Simulation summary

With PBEsol on HSE06 geometries, we obtain for W on Hf's site next to a vacancy of Hf in HfZrO4 (space group Pc) (polar orthorhombic phase, Hf and Zr in alternate (001) planes, charge -3, spin 1/2, about C1 symmetry, nucleus: O with 1 W at 1.82 Å and 1 Zr at 2.13 Å, 1.82 Å from the atom with the most spin) a ¹⁷O isotropic hyperfine coupling constant of 1.57 MHz, a uniaxial hyperfine constant b of the oxygen-17 nucleus (A∥ = a + 2b) of -11.2 MHz, a CQ(¹⁷O) of 2.57 MHz and a Voronoi spin population of the atom of 0.071 electrons.
With r2SCAN on HSE06 geometries, we obtain for substitutional Cr on the Zr site in baddeleyite (zirconium dioxide) (charge -2, spin 2, about C1 symmetry, nucleus: O with 2 Zr at 1.96 to 1.97 Å, 2.66 Å from the atom with the most spin) (remark: in a test radical the isotropic part was over 25% off the all-electron value) a ¹⁷O isotropic hyperfine coupling constant of -5.21 MHz and a uniaxial hyperfine constant b of the oxygen-17 nucleus (A∥ = a + 2b) of -0.91 MHz.
Calculations on a pair made of substitutional Sn on the Hf site and substitutional Zr on the Hf site in monoclinic hafnia (space group P2_1/c) (charge -1, spin 1/2, about C1 symmetry, nucleus: O with 3 Hf at 2.11 to 2.20 Å and 1 Sn at 2.36 Å, 2.36 Å from the atom with the most spin) with DD-PBE0 on HSE06 geometries (remark: this charge is never the stable one) yield a ¹⁷O isotropic hyperfine coupling constant of -50.1 MHz, a uniaxial hyperfine constant b of the oxygen-17 nucleus (A∥ = a + 2b) of -7.49 MHz, a CQ(¹⁷O) of -0.73 MHz and a Voronoi spin population of the atom of 0.062 electrons.
Calculations on Tc on Ge's site in rutile GeO2 (space group P42/mnm) (charge +2, spin 1/2, about D2h symmetry, nucleus: O with 1 Tc at 1.88 Å and 2 Ge at 1.92 to 1.99 Å, 1.88 Å from the atom with the most spin, mean of 4 alike) with DD-PBE0 on HSE06 geometries yield a ¹⁷O isotropic hyperfine coupling constant of 2.36 MHz, a uniaxial hyperfine constant b of the oxygen-17 nucleus (A∥ = a + 2b) of -6.45 MHz, a CQ(¹⁷O) of 2.59 MHz and a Voronoi spin population of the atom of 0.019 electrons.
Calculations on substitutional Rh on the Sn site in rutile stannic oxide (space group P4_2/mnm) (charge 0, spin 1/2, about D2h symmetry, nucleus: O with 1 Rh at 1.97 Å and 2 Sn at 2.10 Å, 1.97 Å from the atom with the most spin, mean of 2 alike) with hybrid DFT (HSE06) yield a ¹⁷O isotropic hyperfine coupling constant of -8.50 MHz, a uniaxial hyperfine constant b of the oxygen-17 nucleus (A∥ = a + 2b) of -16.9 MHz, a CQ(¹⁷O) of 5.83 MHz, a η of 0.68, a Voronoi spin population of the atom of 0.096 electrons and a s-projected spin magnetization within the atom's PAW sphere of 0.002 electrons.
Calculations on a pair made of substitutional Hf on the Y site and substitutional N on the O site in cubic yttria (space group Ia-3) (charge +1, spin 1/2, on the Y site with 6 O at a mean 2.28 Å, about C1 symmetry, nucleus: O with 4 Y at 2.21 to 2.34 Å, 4.66 Å from the atom with the most spin) with PBEsol on HSE06 geometries yield a ¹⁷O isotropic hyperfine coupling constant of -4.88 MHz, a uniaxial hyperfine constant b of the oxygen-17 nucleus (A∥ = a + 2b) of -3.56 MHz, a CQ(¹⁷O) of -0.71 MHz and a Voronoi spin population of the atom of 0.023 electrons.
With DD-PBE0 on HSE06 geometries, we obtain for a pair made of substitutional C on the O site and substitutional Y on the Al site in alpha-aluminum oxide (charge +3, spin 1/2, about C1 symmetry, nucleus: O with 4 Al at 1.84 to 2.00 Å, 2.57 Å from the atom with the most spin) a ¹⁷O isotropic hyperfine coupling constant of -9.92 MHz, a uniaxial hyperfine constant b of the oxygen-17 nucleus (A∥ = a + 2b) of -5.36 MHz, a CQ(¹⁷O) of 2.85 MHz and a Voronoi spin population of the atom of 0.029 electrons.
With hybrid DFT (HSE06), we obtain for a pair made of substitutional F on the O site and interstitial H in zircon-type hafnium orthosilicate (charge +1, spin 1/2, about C1 symmetry, nucleus: O with 1 Si at 1.60 Å and 2 Hf at 2.20 to 2.24 Å, 2.61 Å from the atom with the most spin) (remark: this charge is never the stable one) a ¹⁷O isotropic hyperfine coupling constant of -8.01 MHz, a uniaxial hyperfine constant b of the oxygen-17 nucleus (A∥ = a + 2b) of -3.82 MHz, a CQ(¹⁷O) of 3.42 MHz, a η of 0.89, a Voronoi spin population of the atom of 0.020 electrons and a s-projected spin magnetization within the atom's PAW sphere of 0.001 electrons.